intermetallic Ca6MgCd3In2 (I4mm, #107), in the Ca6MgCd3Al2 lattice by PBEsol (remark: without LO-TO splitting) => top optical phonon 219 cm⁻¹
Sc2HfAu (P4/mmm), on the lattice of Sc2HfCu by HSE06 => calculated band gap 0.00 eV
Cu2ZnSiS2Se2 (Fmm2), at 2 GPa by HSE06 => lattice constant a 7.497 Å, lattice constant b 7.637 Å, lattice constant c 10.80 Å, density 4.753 g/cm³, mean distance to the nearest neighbour 2.241 Å, shortest distance from Si to its first shell of neighbours 2.150 Å
GaInB2N4 (Amm2, #38), uniaxial strain ε = +3.6% along [010] by DD-RSH-CAM => calculated band gap 3.41 eV
ZnHgSeTe (R3m, #160) by HSE06 => energy of formation -0.48 eV per atom
Sn2Pb3SeTe4 (R-3m, #166), +1.6% equibiaxial strain in (11-20) by PET-OMat-S (machine-learned potential) => energy relative to the unstrained cell 3.666 meV/atom, mean in-plane stress, positive in tension 1.052 GPa
CaHgIn2F10 (P-1) by HSE06 (remark: doubtful) => hole mass (harmonic mean over directions) 4.079 m_e
intermetallic RhPdCuAl (F-43m, #216), +3% equibiaxial strain in (111) by r2SCAN+D3(BJ) => calculated band gap 0.00 eV